{"formula": "LaAu₂ZnGa₂", "sg": "P-3m1, trigonal", "xc": "DFT (r2SCAN)", "Zn 3d electron count per atom (filled states)": 10, "DOS-weighted average of E − EF over occupied Zn 3d states [eV]": -7.68, "Ga 4s electron count per atom (filled states)": 1.3, "DOS-weighted average of E − EF over occupied Ga 4s states [eV]": -6.56, "Ga 4p electron count per atom (filled states)": 2.5, "DOS-weighted average of E − EF over occupied Ga 4p states [eV]": -3.02}
{"formula": "CsMo6Te7", "sg": "R-3", "xc": "r2SCAN+rVV10", "Cs 5p electron count per atom (filled states)": 6.0, "DOS-weighted average of E − EF over occupied Cs 5p states [eV]": -9.08, "Mo 4d electron count per atom (filled states)": 5.3, "DOS-weighted average of E − EF over occupied Mo 4d states [eV]": -2.47, "Te 5s electron count per atom (filled states)": 1.8, "DOS-weighted average of E − EF over occupied Te 5s states [eV]": -11.39}
{"formula": "C₁₂H₁₄Cl₂I₄N₂Pb", "sg": "P2₁/c, monoclinic", "xc": "r2SCAN+rVV10", "Cl 3p electron count per atom (filled states)": 5.1, "band center ε_3p − E_VBM of occupied Cl states [eV]": -3.67}
{"formula": "TlRe₃S₄Cl₂", "sg": "P-1, triclinic", "xc": "r2SCAN+rVV10", "Tl 6s electron count per atom (filled states)": 2.0, "band center ε_6s − E_VBM of occupied Tl states [eV]": -3.83, "Tl 6p electron count per atom (filled states)": 0.8, "Re 5d electron count per atom (filled states)": 5.4, "band center ε_5d − E_VBM of occupied Re states [eV]": -3.10, "S 3p electron count per atom (filled states)": 4.4}
{"formula": "Ba₄LuMn₃O₁₂", "sg": "R-3m, rhombohedral", "xc": "r2SCAN+U", "Ba 5p electron count per atom (filled states)": 5.9, "DOS-weighted average of E − EF over occupied Ba 5p states [eV]": -10.53, "Lu 5d electron count per atom (filled states)": 1.4, "DOS-weighted average of E − EF over occupied Lu 5d states [eV]": -2.67, "Lu 4f electron count per atom (filled states)": 13.9, "DOS-weighted average of E − EF over occupied Lu 4f states [eV]": -1.84}
{"formula": "Bi4Ti3O12", "sg": "C2/m", "xc": "DFT (r2SCAN)", "Bi 6s electron count per atom (filled states)": 1.8, "band center ε_6s − E_VBM of occupied Bi states [eV]": -8.89, "Bi 6p electron count per atom (filled states)": 1.3, "band center ε_6p − E_VBM of occupied Bi states [eV]": -4.15, "Ti 3d electron count per atom (filled states)": 2.0, "band center ε_3d − E_VBM of occupied Ti states [eV]": -3.74}
{"formula": "ScIrBi", "sg": "F-43m, cubic", "xc": "DFT (r2SCAN)", "Bi 6p electron count per atom (filled states)": 3.5, "DOS-weighted average of E − EF over occupied Bi 6p states [eV]": -3.28}
{"formula": "Zr₃PS₃", "sg": "I4₁32, cubic", "xc": "DFT (r2SCAN)", "Zr 4d electron count per atom (filled states)": 3.0, "P 3p electron count per atom (filled states)": 3.7, "band center ε_3p − E_VBM of occupied P states [eV]": -4.49, "S 3p electron count per atom (filled states)": 4.6, "band center ε_3p − E_VBM of occupied S states [eV]": -4.09}
{"formula": "Na6Br5Cl", "sg": "C2/m", "xc": "r2SCAN+rVV10", "Br 4p electron count per atom (filled states)": 5.7, "band center ε_4p − E_VBM of occupied Br states [eV]": -0.88, "Cl 3p electron count per atom (filled states)": 5.8, "band center ε_3p − E_VBM of occupied Cl states [eV]": -1.45}
{"formula": "Tc₂N", "sg": "P6₃/mmc, hexagonal", "xc": "DFT (r2SCAN)", "Tc 4d electron count per atom (filled states)": 5.7, "DOS-weighted average of E − EF over occupied Tc 4d states [eV]": -3.75, "N 2p electron count per atom (filled states)": 4.0, "DOS-weighted average of E − EF over occupied N 2p states [eV]": -6.46}
{"formula": "NiRu2Ga3", "sg": "Cmmm", "xc": "DFT (r2SCAN)", "Ga 4p electron count per atom (filled states)": 2.1, "DOS-weighted average of E − EF over occupied Ga 4p states [eV]": -4.36}
{"formula": "KMnFeCl₆", "sg": "P312, trigonal", "xc": "r2SCAN+U+rVV10", "Cl 3p electron count per atom (filled states)": 5.6, "band center ε_3p − E_VBM of occupied Cl states [eV]": -2.32}
{"formula": "PbInNpBr₆", "sg": "P-31c, trigonal", "xc": "r2SCAN+U", "Np 6d electron count per atom (filled states)": 1.7, "Np 5f electron count per atom (filled states)": 4.2, "band center ε_5f − E_VBM of occupied Np states [eV]": -0.49, "Br 4p electron count per atom (filled states)": 5.4, "band center ε_4p − E_VBM of occupied Br states [eV]": -2.53}
{"formula": "Sc₄CTe₂Se", "sg": "P2/m, monoclinic", "xc": "DFT (r2SCAN)", "Sc 3d electron count per atom (filled states)": 1.9, "DOS-weighted average of E − EF over occupied Sc 3d states [eV]": -2.83, "C 2p electron count per atom (filled states)": 3.5, "DOS-weighted average of E − EF over occupied C 2p states [eV]": -2.61, "Te 5s electron count per atom (filled states)": 1.7, "DOS-weighted average of E − EF over occupied Te 5s states [eV]": -11.99}
{"formula": "SrAlSi", "sg": "I4₁md, tetragonal", "xc": "DFT (r2SCAN)", "Al 3p electron count per atom (filled states)": 2.4, "DOS-weighted average of E − EF over occupied Al 3p states [eV]": -2.82, "Si 3p electron count per atom (filled states)": 3.5, "DOS-weighted average of E − EF over occupied Si 3p states [eV]": -2.50}
{"formula": "CoGaCrO4", "sg": "P4122", "xc": "r2SCAN+U", "Co 3d electron count per atom (filled states)": 7.2, "band center ε_3d − E_VBM of occupied Co states [eV]": -2.70, "Ga 4s electron count per atom (filled states)": 0.5, "band center ε_4s − E_VBM of occupied Ga states [eV]": -6.37, "Ga 4p electron count per atom (filled states)": 0.7, "band center ε_4p − E_VBM of occupied Ga states [eV]": -4.74}
{"formula": "Ag₄Au₂Bi₃", "sg": "C2/m, monoclinic", "xc": "DFT (r2SCAN)", "Bi 6p electron count per atom (filled states)": 3.4, "DOS-weighted average of E − EF over occupied Bi 6p states [eV]": -3.16}
{"formula": "SrAl2O4", "sg": "Pnma", "xc": "DFT (r2SCAN)", "Al 3p electron count per atom (filled states)": 0.7, "band center ε_3p − E_VBM of occupied Al states [eV]": -3.39, "O 2p electron count per atom (filled states)": 5.2, "band center ε_2p − E_VBM of occupied O states [eV]": -2.26}
{"formula": "BaIrGa₃", "sg": "P-1, triclinic", "xc": "DFT (r2SCAN)", "Ba 5p electron count per atom (filled states)": 5.9, "DOS-weighted average of E − EF over occupied Ba 5p states [eV]": -14.08, "Ir 5d electron count per atom (filled states)": 8.1, "DOS-weighted average of E − EF over occupied Ir 5d states [eV]": -3.18, "Ga 4s electron count per atom (filled states)": 1.2, "DOS-weighted average of E − EF over occupied Ga 4s states [eV]": -6.56}
{"formula": "Ta₄C₂SbP", "sg": "P-6m2, hexagonal", "xc": "DFT (r2SCAN)", "Sb 5p electron count per atom (filled states)": 3.5, "DOS-weighted average of E − EF over occupied Sb 5p states [eV]": -4.34, "P 3p electron count per atom (filled states)": 3.7, "DOS-weighted average of E − EF over occupied P 3p states [eV]": -4.66}
{"formula": "FeVO₄", "sg": "Imma, orthorhombic", "xc": "r2SCAN+U", "Fe 3d electron count per atom (filled states)": 5.6, "band center ε_3d − E_VBM of occupied Fe states [eV]": -5.86, "V 3d electron count per atom (filled states)": 2.9, "band center ε_3d − E_VBM of occupied V states [eV]": -3.74, "O 2p electron count per atom (filled states)": 4.9, "band center ε_2p − E_VBM of occupied O states [eV]": -2.85}
{"formula": "Y2Ni3", "sg": "Cmce", "xc": "DFT (r2SCAN)", "Y 4d electron count per atom (filled states)": 2.2, "DOS-weighted average of E − EF over occupied Y 4d states [eV]": -2.31, "Ni 3d electron count per atom (filled states)": 8.9, "DOS-weighted average of E − EF over occupied Ni 3d states [eV]": -1.93}
{"formula": "antiperovskite Co3SnC", "sg": "Pm-3m", "xc": "DFT (r2SCAN)", "Co 3d electron count per atom (filled states)": 7.8, "DOS-weighted average of E − EF over occupied Co 3d states [eV]": -2.43, "Sn 5s electron count per atom (filled states)": 1.4, "DOS-weighted average of E − EF over occupied Sn 5s states [eV]": -9.19, "Sn 5p electron count per atom (filled states)": 2.9, "DOS-weighted average of E − EF over occupied Sn 5p states [eV]": -4.73}
{"formula": "Pd₉AgSb₂", "sg": "P4/mmm, tetragonal", "xc": "DFT (r2SCAN)", "Pd 4d electron count per atom (filled states)": 9.4, "DOS-weighted average of E − EF over occupied Pd 4d states [eV]": -2.58, "Ag 4d electron count per atom (filled states)": 9.8, "DOS-weighted average of E − EF over occupied Ag 4d states [eV]": -4.15, "Sb 5s electron count per atom (filled states)": 1.6, "DOS-weighted average of E − EF over occupied Sb 5s states [eV]": -9.82}
{"formula": "Sr₈Al₃", "sg": "P-1, triclinic", "xc": "DFT (r2SCAN)", "Al 3p electron count per atom (filled states)": 3.7, "DOS-weighted average of E − EF over occupied Al 3p states [eV]": -0.90}
{"formula": "Cs3La(N3)6", "sg": "P-1", "xc": "DFT (r2SCAN)", "Cs 5p electron count per atom (filled states)": 6.0, "band center ε_5p − E_VBM of occupied Cs states [eV]": -6.99, "La 5d electron count per atom (filled states)": 1.3, "band center ε_5d − E_VBM of occupied La states [eV]": -4.34, "La 4f electron count per atom (filled states)": 0.2, "band center ε_4f − E_VBM of occupied La states [eV]": -2.24}
{"formula": "stannite Cu₂CdGeSe₄", "sg": "I-42m, tetragonal", "xc": "DFT (r2SCAN)", "Ge 4p electron count per atom (filled states)": 2.2, "Se 4p electron count per atom (filled states)": 4.7, "band center ε_4p − E_VBM of occupied Se states [eV]": -3.66}
{"formula": "RaY₂Si₃O₁₀", "sg": "P2₁/m, monoclinic", "xc": "DFT (r2SCAN)", "Y 4d electron count per atom (filled states)": 1.1, "band center ε_4d − E_VBM of occupied Y states [eV]": -2.78, "Si 3p electron count per atom (filled states)": 0.9, "band center ε_3p − E_VBM of occupied Si states [eV]": -3.99, "O 2p electron count per atom (filled states)": 5.1, "band center ε_2p − E_VBM of occupied O states [eV]": -2.28}
{"formula": "La2RhIr3Si4", "sg": "P-4m2", "xc": "DFT (r2SCAN)", "La 5d electron count per atom (filled states)": 2.2, "DOS-weighted average of E − EF over occupied La 5d states [eV]": -3.01, "La 4f electron count per atom (filled states)": 0.2, "DOS-weighted average of E − EF over occupied La 4f states [eV]": -2.14, "Rh 4d electron count per atom (filled states)": 8.3, "DOS-weighted average of E − EF over occupied Rh 4d states [eV]": -3.14}
{"formula": "TaNbO5", "sg": "P21/c", "xc": "DFT (r2SCAN)", "Ta 5d electron count per atom (filled states)": 2.4, "band center ε_5d − E_VBM of occupied Ta states [eV]": -3.03, "Nb 4d electron count per atom (filled states)": 2.4, "band center ε_4d − E_VBM of occupied Nb states [eV]": -3.56, "O 2p electron count per atom (filled states)": 4.8, "band center ε_2p − E_VBM of occupied O states [eV]": -2.08}
{"formula": "MgCr₃(SO₄)₆", "sg": "R3, rhombohedral", "xc": "r2SCAN+U", "Cr 3d electron count per atom (filled states)": 4.0, "band center ε_3d − E_VBM of occupied Cr states [eV]": -2.64, "S 3p electron count per atom (filled states)": 1.2, "band center ε_3p − E_VBM of occupied S states [eV]": -6.70, "O 2p electron count per atom (filled states)": 4.9, "band center ε_2p − E_VBM of occupied O states [eV]": -3.45}
{"formula": "Zr₃Au₄Sn₄", "sg": "I-42m, tetragonal", "xc": "DFT (r2SCAN)", "Sn 5p electron count per atom (filled states)": 3.1, "band center ε_5p − E_VBM of occupied Sn states [eV]": -2.60}